- Y at the Σ13 (431) symmetric tilt grain boundary about [-111] in bcc Mo, one solute per 1.01 nm² of boundary area: r2SCAN (remark: not checked against measurements) surface segregation energy from a substitutional site in bulk Mo, solute left at its as-cleaved site (negative if bound) -2.71 eV